Calculated properties

Compound, Symmetry, Case, Theory, Remark, Result
the gas-phase reaction RhCp(CO)(py) → RhCp(CO) + pyridine, -, py: pyridine, a collision-limit estimate on CCSD(T)//PBE0-D3(BJ), not checked against measurements; a ground state's spin is unsure, upper bound on log10(k∞/s⁻¹) at 200 °C 1.3; upper bound on log10(k∞/s⁻¹) at 300 °C 4.3; upper bound on log10(k∞/s⁻¹) at 400 °C 6.5
Si0.5Ge0.5(100)-(2×1) with one F per dimer atom, -, "etch step (*Si)GeF3 + HF(g) → *SiH + GeF4(g) (HF breaking the last Ge-Si back bond; once the site has reacted with 2 F2), initial bond lengths at one Ge site: Ge–F 1.70, 1.74, 1.75 Å, Ge–Si 2.38 Å, cell area 1.22 nm²", ωB97M-V//r2SCAN+rVV10, not checked against measurements; one random arrangement of the alloy, "initial-state adsorption energy E_ads (negative values indicate binding) -0.34 eV; ΔE_r from isolated reactants to desorbed products 0.06 eV; final-state energy before desorption, relative to the separated reactants -0.45 eV; E_des of the gaseous product 0.51 eV"
diamond (carbon), -, "substitutional Cl impurity, charge +1, spin 1, about C2v symmetry", r2SCAN on HSE06 geometries, such values missed their lab check; not corrected for spin contamination; D's sign means little, D_SS 3828 MHz; magnitude of the zero-field splitting parameter E (spin-spin contribution only) 1084 MHz
"In-Ga-Zn oxide (amorphous, 2:1:1 metal atomic ratio)", -, "O atom (bonded to 1 In, 1 Ga and 1 Zn; 2.98 Å from the defect) at an O vacancy holding one H (charge -1; as H on metal; the missing O was bonded to 2 In and 2 Zn; nearest metals Zn at 1.5 Å, In at 2.1 Å, In at 2.2 Å, Zn at 2.4 Å and In at 3.4 Å)", DFT (r2SCAN), "such values missed their lab check; a learned potential made the glass; it may ionize in a larger cell; metals trap two of the electrons, and in HSE06 such forms are almost never as stable as charge +1", ¹⁷O QCC (C_Q) 5.38 MHz; EFG asymmetry parameter η 0.32
nitrogen on the oxygen site with added hydrogen near the interface of a-HfO2 on a-InGa3Zn2O8, -, "within non-crystalline InGa3Zn2O8, 6.4 Å from interface no. 1", DFT (r2SCAN), one site in one model; the passivant doesn't stay bonded at the defect; includes a wider rearrangement of the stack; its depth differs with its charge; the same calculation in HSE06 missed its lab check, thermodynamic charge-state transition energy (+2/0) measured from the valence band top of amorphous InGa3Zn2O8 0.18 eV
clean a-InGaZnO4 slab, -, "Cl atom (bonded to Si) of intact adsorbed SiH2Cl2, adsorbate coverage of 0.86 per nm²", PBEsol ΔSCF on r2SCAN+rVV10 geometries, "not checked against measurements; one small patch, and a learned potential made the glass; at best metastable, as a reacted form is lower", Cl 2p3/2 core-electron binding energy shift (ΔCEBE) relative to Cl bound to Si in an isolated SiH2Cl2 molecule 0.12 eV
beta-Si3N4 (0001) with 6.0 OH and 6.0 NH groups per nm², -, "reaction O-H* + Ru(acac)2(CO)2 → O-Ru(acac)(CO)2* + Hacac (Ru(acac)2(CO)2 = bis(acetylacetonato)dicarbonylruthenium), simulation cell cross-section 1.50 nm²", rev-vdW-DF2//r2SCAN+rVV10, r2SCAN+rVV10 missed its lab check on barriers; the saddle may be that of another motion; the slab has a lower form, activation energy from the adsorbed state 1.17 eV; apparent activation energy relative to the separated reactants 0.43 eV
H-covered Si(110) with one adatom bound to each topmost Si, -, "etch step (*Si)(*SiH)2SiH + H2O(g) + H2O(g) → (*Si)(*SiH)2Si(OH) + H2(g) + H2O(g) (H2O replacing H, with a second H2O as the proton's relay), supercell cross-section 1.25 nm²", r2SCAN+rVV10, -, "difference in outward supercell dipole between the transition state and the starting surface (TS minus surface) 0.31 e Å; Hirshfeld charge of the reacting Si in the TS 0.14 e; Δμ per cell along the outward normal (final minus initial surface, any gaseous product removed) -0.06 e Å"
reaction Rh(C2H4)2(acac)(g) + 9/4 HCHO(g) → Rh(s) + 7/2 C2H4(g) + 17/4 CO(g) + 11/4 H2(g), -, acac: acetylacetonate, RPBE//rev-vdW-DF2, "this method missed its lab check, putting depositions too far uphill", reaction energy (electronic) 3.44 eV; reaction free energy at 200 °C with each gas at 1 bar -2.44 eV; reaction free energy at 300 °C with each gas at 1 bar -3.49 eV; reaction free energy at 400 °C with each gas at 1 bar -4.53 eV
bare (0001) face of ruthenium, -, "reaction Ti(NMe2)4 → C8H23N4Ti* + H* (by C-H scission; Ti(NMe2)4 = tetrakis(dimethylamido)titanium) at a full inhibitor layer of (dimethylamino)trimethylsilane (bound by SiMe3(NMe2) → SiC5H14N* + ½ H2; 1.9 per nm²), less one molecule per cell,, simulation cell cross-section 1.57 nm²", r2SCAN+rVV10, "not checked against measurements; an unconfirmed saddle; the inhibitors move aside, over an unknown barrier", "apparent activation energy relative to the separated reactants -2.32 eV; transition-state destabilization by the inhibitor (positive if raised), inhibited minus uninhibited surface at their respective best sites 1.03 eV"
Y-doped wurtzite GaN with Y on 8.33% of cation sites, -, "(0001) film, -3% biaxial strain, one Ga44Y4N48 SQS", DFT (r2SCAN), not checked against measurements, "ε_⊥^S (static, E ⊥ c) 9.56; static dielectric constant along c at fixed strain 11.05"
wurtzite AlN with substitutional Si (8.33% of cations) and substitutional C (8.33% of anions), -, "zero stress, one Al44Si4C4N44 special quasirandom structure (SQS), single-domain", DFT (PBEsol), not checked against measurements, C11 381 GPa; C12 135 GPa; C13 105 GPa; C33 352 GPa; C44 112 GPa
gas-phase reaction ZrH2 → ZrH + H, -, -, PBE0-D3(BJ), a ground state's spin is unsure, Zr-H bond length to the leaving ligand in the reactant 1.859 Å; total Mayer-Wiberg bond order to the leaving ligand 0.89; inverse compliance constant of the breaking bond 153 N/m; sum of Bader atomic charges over the leaving ligand in the reactant -0.57 e; electronic dissociation energy to unrelaxed fragments 291 kJ mol⁻¹
germanium (Ge), Fd-3m, "interstitial argon atom at an extrinsic-type stacking fault lying in the (111) plane, q = 0, with respect to the lowest-energy site in the bulk", r2SCAN (VASP), not checked against measurements, site energy at 0.4 Å from the fault center with 4 Ge neighbors 0.008 eV; site energy at 3.3 Å from the fault center with 6 Ge neighbors -1.454 eV; site energy at 9.4 Å from the fault center with 4 Ge neighbors 0.000 eV
Al0.25Ga0.75N/GaN(0001) with the Al0.25Ga0.75N coherently strained to the substrate, -, Ga atom (bonded to 1 H at 1.83 Å and 4 N at 1.99 to 2.02 Å; bonded to the added H; 1.6 Å into the Al0.25Ga0.75N from the interface at the Ga face (0001) of GaN) at interstitial H (charge -1; 2.3 Å into the Al0.25Ga0.75N from the interface at the Ga face (0001) of GaN) in a stack, hybrid DFT (HSE06), one small model of the interface; the alloy is an ordered stand-in, ground-state IAO charge of Ga 0.82 e
Ti(OiPr)4 adsorbed on bare Cu(111), -, "molecular adsorption, coverage 0.67 nm⁻²", rev-vdW-DF2, -, d_min(O_ads-Cu_surf) 2.37 Å
isolated neutral Ga–Ba diatomic system, -, "collision: head-on, energy: CM frame, electronic state: lowest found", scalar-relativistic ωB97M-V, not checked against measurements, distance of closest approach at 1000 eV 0.659 Å; distance of closest approach at 3000 eV 0.4673 Å
gaseous InF2Cl⁺, -, "doublet, cation of: chlorodifluoroindium", ωB97X-D3(BJ), -, zero-point vibrational energy 0.120 eV
silver (Ag), Fm-3m, "atomic Cl adsorbate on the (111)-oriented surface, stepped (557) surface, no reconstruction, close-packed A steps separated by 14.1 Å terraces, Cl adsorbed every 8.6 Å along the step in a threefold hcp site formed by 2 terrace and 1 step-bottom Ag atoms", DFT (PBEsol), not checked against measurements; on a coarse k-mesh; may be a saddle, relative energy (lowest-energy step site set to zero) 0.26 eV
4H-silicon carbide, P63mc, "F dopant on a C site paired with a B dopant on a C site, polytype: 4H, charge: +1, electron spin: 1/2, sites: quasi-cubic C + quasi-cubic C, symmetry: ~C1", DD-PBE0 on HSE06 geometries, this charge is never the stable one, net spin magnetization summed over all B sites 0.01 electrons; net spin magnetization summed over all C sites 0.20 electrons; net spin magnetization summed over all F sites 0.11 electrons; net spin magnetization summed over all Si sites 0.67 electrons
the gas-phase reaction Ir(hfac)(CO)2 → Ir(hfac)(CO) + CO, -, hfac: hexafluoroacetylacetonato, PBE0-D3(BJ), not checked against measurements, BDE at 298 K 302.7 kJ mol⁻¹; ΔS of reaction at T = 298 K and p = 1 bar 164 J/(mol K)
"AlN (wurtzite), Ga content 12.5% and Y content 12.5% of cation sites", -, "zero stress, one Al36Ga6Y6N48 special quasirandom structure (SQS), single-domain", DFT (r2SCAN), the same calculation in r2SCAN+rVV10 missed its lab check, "piezoelectric charge coefficient (d33) 7.8 pm/V; piezoelectric charge coefficient (d31) -3.3 pm/V; piezoelectric charge coefficient (d15) -3.9 pm/V; film piezoelectric modulus d33,f under substrate clamping, along c 5.24 pm/V"
"Ga,Ta-codoped polar orthorhombic Hf0.5Zr0.5O2 (Pca2₁) with 3.12% Ga and 3.12% Ta on the cation sites", -, "zero stress, single Hf15Zr15GaTaO64 SQS, single domain, axis 1 ∥ long axis, axis 3 ∥ P (fluorite reference)", DFT (r2SCAN), not checked against measurements, "piezoelectric charge coefficient (d33) -1.7 pm/V; piezoelectric charge coefficient (d31) -5.6 pm/V; piezoelectric charge coefficient (d32) -2.2 pm/V; piezoelectric charge coefficient (d15) -4.6 pm/V; piezoelectric charge coefficient (d24) 8.3 pm/V; film piezoelectric modulus d33,f under substrate clamping, along c -3.82 pm/V"
"a-SiO2 (normal density, bond-switching model)", -, one CO2 molecule, rev-vdW-DF2 on r2SCAN+rVV10 geometries, not checked against measurements; the glass is a bond-switching model, "insertion energy at the most favorable site (from the gas phase, negative when bound, median across 5 cells) -0.41 eV"